| formula | system | theory | remark | result |
|---|---|---|---|---|
| SiH$_3$N(CH$_3$)$_2$* → N(CH$_3$)$_2$* + SiH$_3$* on tetragonal WSi$_2$(112) (Si-terminated) with 14.5 F/nm² preadsorbed | 1.24 nm² cell | harmonic transition-state theory on rev-vdW-DF2 | this method missed its lab check on clean surfaces' barriers; the layer has a lower arrangement that the search missed; the barrier may be too high, as the path starts above the reactants' lowest state; the surface itself rearranges; the layer rearranges into a higher form than its reference, and a lower one may exist; may include a further rebuilding of the surface; may be too fast, as any rise to the separated fragments isn't counted | log10 of the reaction probability per collision from the gas (300 °C, if the layer doesn't block it) -23.4 |
| reaction H2* → 2 H* on Si-terminated PtSi(011) (axes b < a < c) precovered with 12.7 Pt per nm² | 1.58 nm² cell | harmonic transition-state theory on optB88-vdW//rev-vdW-DF2 | the same calculation in rev-vdW-DF2 missed its lab check on clean surfaces' barriers; the layer has a lower arrangement that the search missed; the surface itself rearranges; counts from the reactant's rearranged layer; the layer is metastable | log10 of the reaction probability per collision from the gas (300 °C) -1.6 |
| reaction SiHCl3* → SiHCl2* + Cl* on Si-terminated MnP-type RhSi(011) (axes b < a < c) precovered with 3.8 CH2CHCH2 per nm² | 1.58 nm² cell | harmonic transition-state theory on RPBE//rev-vdW-DF2 | the layer has a lower arrangement that the search missed; the layer rearranges into a higher form than its reference, and a lower one may exist; any barrier to entering the layer is left out; the saddle is mainly another motion than the bond's breaking; may be too fast, as any rise to the separated fragments isn't counted; further bonds break past the saddle | log10 of the reaction probability per collision from the gas (300 °C, if the layer doesn't block it) -12.3 |
| SiH$_4$* → SiH$_3$* + H* on Rh(111) already carrying 11.9 × 10¹⁴ F adatoms/cm² | 1.01 nm² cell | harmonic transition-state theory on rev-vdW-DF2 | this method missed its lab check on clean surfaces' barriers | log10 of the reaction probability per collision from the gas (300 °C, if the layer doesn't block it) -0.9 |
| dissociation of adsorbed NH$_3$ to adsorbed NH$_2$ and H on Mo(321) with 1.8 preadsorbed acetylacetonate ligands per nm² | 1.67 nm² cell, acac: acetylacetonate | harmonic transition-state theory on optB88-vdW//rev-vdW-DF2 | the same calculation in rev-vdW-DF2 missed its lab check on clean surfaces' barriers; the layer has a lower arrangement that the search missed; any barrier to entering the layer is left out | log10 of the reaction probability per collision from the gas (300 °C, if the layer doesn't block it) 0.0 |
| reaction Mo(N(CH3)2)4* → Mo(N(CH3)2)3* + N(CH3)2* on Si-terminated tetragonal MoSi2(112) precovered with 4.8 H per nm² | 1.65 nm² cell | harmonic transition-state theory on RPBE//rev-vdW-DF2 | the saddle has no imaginary mode on a rigid slab; the surface itself rearranges; any barrier to entering the layer is left out; may be too fast, as any rise to the separated fragments isn't counted | log10 of the reaction probability per collision from the gas (300 °C, if the layer doesn't block it) -13.4 |
| reaction Ti(N(CH3)2)4* → Ti(N(CH3)2)3* + N(CH3)2* on Si-terminated C54-TiSi2(111) precovered with 3.9 N(CH3)2 per nm² | 1.82 nm² cell | harmonic transition-state theory on RPBE//rev-vdW-DF2 | the search may have missed a lower arrangement of the layer; may be too fast, as any rise to the separated fragments isn't counted | log10 of the reaction probability per collision from the gas (300 °C, if the layer doesn't block it) -41.3 |
| CH$_3$CH$_2$OH(ads) → CH$_3$CH$_2$O(ads) + H(ads) on Me-amd-precovered (2.5 nm⁻²) Ir(111) | 1.61 nm² cell, Me-amd: N,N'-dimethylacetamidinate | harmonic transition-state theory on RPBE//rev-vdW-DF2 | any barrier to entering the layer is left out | log10 of the reaction probability per collision from the gas (300 °C, if the layer doesn't block it) -11.7 |
| the reaction AlH(CH3)2* → AlH(CH3)* + CH3* on Al-terminated Al3Ti(110) precovered with 6.4 I per nm² | 1.4 nm² cell | harmonic transition-state theory on r2SCAN+rVV10//rev-vdW-DF2 | the same calculation in rev-vdW-DF2 missed its lab check on clean surfaces' barriers; the layer has a lower arrangement that the search missed; the surface itself rearranges; counts from the reactant's rearranged layer; any barrier to entering the layer is left out | log10 of the reaction probability per collision from the gas (300 °C, if the layer doesn't block it) -2.1 |
| reaction SiH3N(CH3)2* → N(CH3)2* + SiH3* on Si-terminated Mo3Si(110) precovered with 3.7 N(CH3)2 per nm² | 1.35 nm² cell | harmonic transition-state theory on optB88-vdW//rev-vdW-DF2 | the same calculation in rev-vdW-DF2 missed its lab check on clean surfaces' barriers; the layer rearranges into a higher form than its reference, and a lower one may exist; the search may have missed a lower arrangement of the layer; any barrier to entering the layer is left out; may be too fast, as any rise to the separated fragments isn't counted | log10 of the reaction probability per collision from the gas (300 °C, if the layer doesn't block it) -7.9 |
| reaction Ru(C6H6)(chd)* → Ru(cyclo[CCHCHCHCHCH])(chd)* + H* on Al-terminated RuAl(100) precovered with 16.1 H per nm² | 1.61 nm² cell, chd: 1,3-cyclohexadiene | harmonic transition-state theory on RPBE//rev-vdW-DF2 | the barrier may be too high, as the path starts above the reactants' lowest state; any barrier to entering the layer is left out; may be too fast, as any rise to the separated fragments isn't counted | log10 of the reaction probability per collision from the gas (300 °C, if the layer doesn't block it) -15.0 |
| reaction cyclo[CH$_2$CHCHCH$_2$CHCHCHCH]* → cyclo[CCH$_2$CHCHCHCHCH$_2$CH]* + H* on Al/Cu-terminated θ-CuAl$_2$(101) | - | harmonic transition-state theory on rev-vdW-DF2 | this method missed its lab check on barriers | log10 of the reaction probability per collision from the gas (300 °C) -4.8 |
| SiH$_3$N(CH$_3$)$_2$(ads) → SiH$_2$N(CH$_3$)$_2$(ads) + H(ads) on Si-terminated CoSi$_2$(111), iPr-dad-precovered at 0.7 nm⁻² | 1.49 nm² cell, iPr-dad: 1,4-diisopropyl-1,4-diazabutadiene | harmonic transition-state theory on optB88-vdW//rev-vdW-DF2 | the same calculation in rev-vdW-DF2 missed its lab check on clean surfaces' barriers; any barrier to entering the layer is left out; the saddle is mainly another motion than the bond's breaking; may be too fast, as any rise to the separated fragments isn't counted | log10 of the reaction probability per collision from the gas (300 °C, if the layer doesn't block it) -1.9 |
| the reaction CoCl2* → CoCl* + Cl* on Al/Co-terminated CoAl(110) precovered with 17.6 Co per nm² | 0.91 nm² cell | harmonic transition-state theory on optB88-vdW//rev-vdW-DF2 | the same calculation in rev-vdW-DF2 missed its lab check on clean surfaces' barriers; the barrier may be too high, as the path starts above the reactants' lowest state | log10 of the reaction probability per collision from the gas (300 °C) 0.0 |
| TaF$_5$* → TaF$_4$* + F* on the Si-terminated TaSi$_2$(10$\bar{1}$2) surface with 3.9 N(CH$_3$)$_2$/nm² preadsorbed | 1.53 nm² cell | harmonic transition-state theory on RPBE//rev-vdW-DF2 | the layer rearranges into a higher form than its reference, and a lower one may exist; may be too fast, as any rise to the separated fragments isn't counted | log10 of the reaction probability per collision from the gas (300 °C, if the layer doesn't block it) -33.1 |
| CH$_3$CH$_2$OH* → CH$_3$CH$_2$O* + H* on Ru(0001) at a DMBD precoverage of 1.3 nm⁻² | 1.59 nm² cell, dmbd: 2,3-dimethylbutadiene | harmonic transition-state theory on rev-vdW-DF2 | this method missed its lab check on clean surfaces' barriers; any barrier to entering the layer is left out | log10 of the reaction probability per collision from the gas (300 °C, if the layer doesn't block it) -1.7 |
| reaction Ni(EtCp)2* → Ni(cyclo[C(CHCH3)CHCHCHCH])(EtCp)* + H* on Ni/Si-terminated NiSi(111) precovered with 7.8 Ni per nm² | 1.54 nm² cell | harmonic transition-state theory on rev-vdW-DF2 | this method missed its lab check on clean surfaces' barriers; may be too fast, as any rise to the separated fragments isn't counted | log10 of the reaction probability per collision from the gas (300 °C) 0.0 |
| elementary step Si$_3$H$_8$(ads) → SiH$_3$SiH$_2$SiH$_2$(ads) + H(ads) on PF$_3$-precovered (2.9 nm⁻²) δ-Ni$_2$Si(100) with Ni termination, indexed in the b < a < c setting | 1.05 nm² cell | harmonic transition-state theory on rev-vdW-DF2 | this method missed its lab check on clean surfaces' barriers; the layer rearranges into a higher form than its reference, and a lower one may exist | log10 of the reaction probability per collision from the gas (300 °C, if the layer doesn't block it) 0.0 |
| surface reaction RhCl3* → RhCl2* + Cl* on RhAl (110), Al/Rh-terminated, carrying 5.9 Cl per nm² beforehand | 1.01 nm² cell | harmonic transition-state theory on r2SCAN+rVV10//rev-vdW-DF2 | the same calculation in rev-vdW-DF2 missed its lab check on clean surfaces' barriers; the saddle has no imaginary mode on a rigid slab; any barrier to entering the layer is left out; may be too fast, as any rise to the separated fragments isn't counted | log10 of the reaction probability per collision from the gas (300 °C, if the layer doesn't block it) 0.0 |
| ScI$_3$* → ScI$_2$* + I* on Sc-precovered Al/Sc-terminated Al$_3$Sc(111) (10.3 Sc/nm²) | 1.16 nm² cell | harmonic transition-state theory on optB88-vdW//rev-vdW-DF2 | the same calculation in rev-vdW-DF2 missed its lab check on clean surfaces' barriers; the saddle has no imaginary mode on a rigid slab; may be too fast, as any rise to the separated fragments isn't counted | log10 of the reaction probability per collision from the gas (300 °C) 0.0 |
| reaction NiCp(NO)* → Ni(Cp)* + NO* on Al/Ni-terminated NiAl(110) precovered with 10.7 H per nm² | 0.94 nm² cell | harmonic transition-state theory on r2SCAN+rVV10//rev-vdW-DF2 | the same calculation in rev-vdW-DF2 missed its lab check on clean surfaces' barriers; the barrier may be too high, as the path starts above the reactants' lowest state; the layer rearranges into a higher form than its reference, and a lower one may exist; may be too fast, as any rise to the separated fragments isn't counted | log10 of the reaction probability per collision from the gas (300 °C, if the layer doesn't block it) 0.0 |
| Si$_3$H$_8$* → SiH$_3$SiH$_2$SiH$_2$* + H* on Si-terminated IrSi(011) (b < a < c) with 8.9 Cl nm⁻² preadsorbed | 1.57 nm² cell | harmonic transition-state theory on optB88-vdW//rev-vdW-DF2 | the same calculation in rev-vdW-DF2 missed its lab check on clean surfaces' barriers; the saddle has no imaginary mode on a rigid slab; any barrier to entering the layer is left out; DFT didn't follow the whole path | log10 of the reaction probability per collision from the gas (300 °C, if the layer doesn't block it) -4.4 |
| Co(CH$_2$CHCH$_2$)(CO)$_3$* dissociation into Co(CO)$_3$* and CH$_2$CHCH$_2$* on Co(0001) | - | harmonic transition-state theory on rev-vdW-DF2 | this method missed its lab check on barriers; it probably has a faster way to split | log10 of the reaction probability per collision from the gas (300 °C) 0.0 |
| splitting of AlH(CH$_3$)$_2$* into AlH(CH$_3$)* and CH$_3$* on the aluminum-terminated (110) face of Al$_3$Ta already carrying 17.9 adsorbed tantalum atoms per square nanometer | 1.4 nm² cell | harmonic transition-state theory on rev-vdW-DF2 | this method missed its lab check on clean surfaces' barriers; the barrier may be too high, as the path starts above the reactants' lowest state; further bonds break past the saddle | log10 of the reaction probability per collision from the gas (300 °C) 0.0 |